r2SCAN+U+rVV10 predicts that potassium thallium manganese bromide (K3Tl3MnBr8) (space group R-3m) has an electron density of states mass of 1.5 m_e, an effective density of conduction states at 300 K of 4.7e+19 per cm³, a distance to the next conduction band of its spin of 0.00 eV, a distance to the conduction bottom of the other spin of 0.02 eV, a hole mass of 1.2 m_e and a hole density of states mass of 1.0 m_e.

r²SCAN gives barium zirconium nitride (BaZr4N6) (space group Cmcm) an electron density of states mass of 1.2 m_e, an effective density of conduction states at 300 K of 3.1e+19 per cm³, a distance to the next conduction band of 0.00 eV, a hole mass of 1.5 m_e, a hole density of states mass of 3.2 m_e and an effective density of valence states at 300 K of 1.5e+20 per cm³.